Calculated properties

zinc-blende GaAs (F-43m), O on As's site, charge -1, O relaxed off the site, no free-carrier scattering, 1e20 defects/cm³, 300 K, relaxation-time approximation | PBEsol (partly with r²SCAN force constants) + T-matrix and Boltzmann transport (remark: the same calculation in r2SCAN missed its lab check on dopants that give free carriers; the defect's scattering is probably a little low; from a small supercell, whose images affect the defect strongly; rough, as an atom is too loosely held to be harmonic) | phonon frequency (below which 50% of the heat is carried) 1.9 THz | phonon mean free path (below which 50% of the heat is carried) 41 nm
wurtzite GaN (P63mc), interstitial W, charge +3, spin 1/2, about Cs symmetry, nucleus: N with 4 Ga at 1.94 to 2.08 Å and 1 W at 2.48 Å, 2.48 Å from the atom with the most spin | DD-PBE0 on HSE06 geometries | isotropic ¹⁴N hyperfine coupling a -6.23 MHz | axial ¹⁴N hyperfine coupling b (A∥ = a + 2b) -1.34 MHz | quadrupole coupling eQVzz/h of ¹⁴N 0.18 MHz | net spin on the atom (in its Voronoi cell) 0.006 electrons
H-capped silicon (100)-(2×1) surface, one H on each atom of the dimers, reaction Si-H* + Si3H8 → Si-SiH(SiH3)2* + H2, A = 1.18 nm², P = 10 Pa | transition-state theory on rev-vdW-DF2//r²SCAN+rVV10 (remark: this method missed its lab check on sticking probabilities; with estimated vibrations) | log10 of the net rate per site in s⁻¹, ignoring competing reactions (150 °C) -20.7 | log10 of the net rate per site in s⁻¹, ignoring competing reactions (250 °C) -16.7 | log10 of the net rate per site in s⁻¹, ignoring competing reactions (350 °C) -13.9 | log10 of the net rate per site in s⁻¹, ignoring competing reactions (450 °C) -11.9
amorphous In-Ga-Zn-O (In:Ga:Zn = 3:2:1), O atom (bonded to 2 In and 2 Ga; 3.46 Å from the defect) at interstitial H (charge +1; as a hydroxyl; nearest metals In at 2.5 Å, In at 2.7 Å, In at 2.7 Å, In at 2.9 Å and Ga at 2.9 Å) | HSE06 on r²SCAN geometries (remark: such values missed their lab check; a learned potential made the glass) | quadrupole coupling C_Q of ¹⁷O 3.94 MHz
an isolated pair of neutral P and Hg atoms, lowest electronic state found, head-on collision, by centre-of-mass energy | scalar-relativistic Hartree-Fock (remark: not checked against measurements) | distance of closest approach (at 1000 eV) 0.594 Å | distance of closest approach (at 3000 eV) 0.4155 Å
adsorbed Mo monomer on compressively strained Ir(111) (1.5%, biaxial) | r²SCAN+rVV10 (remark: not checked against measurements) | hopping diffusion barrier in the easiest direction 0.527 eV
Hf adatom defect on a suspended 1T-HfSe2 monolayer | DFT-HSE06 (remark: the spin is unsure; such sites, shapes and spins missed their lab check) | net spin moment (charge +1) 1 μB
H interstitial at the coincidence-site interface between Si-terminated CoSi2(111) and Ta-terminated WC-type TaN(0001), most stable solute position, Γ = 1/0.86 atoms/nm², 7:12 interface supercell, twisted by 10.9°, TaN lattice strained -2.2% and -2.2% | DFT-r2SCAN (remark: an idealized interface, with no sites tried inside the TaN) | shortest H-Ta distance from the solute 1.90 Å | shortest H-N distance from the solute 2.44 Å | shortest H-Co distance from the solute 2.46 Å | shortest H-Si distance from the solute 2.52 Å | Bader charge of the H solute -0.51 e | Voronoi volume of the H solute 10.0 Å³